- NaSbP2S6 (space group P21): r2SCAN shifted to the HSE06 gap onset of direct absorption at 1 per μm 3.25 eV, calculated onset above band gap 0.21 eV, onset of direct absorption at 10 per μm 3.50 eV, direct absorption at 589 nm 0.00 per μm, efficiency of an ideal solar cell 0.5 μm thick by direct absorption 2.5 %
- RhAu5 (space group Amm2): DFT (r2SCAN) magnetic moment 0.00 μB/atom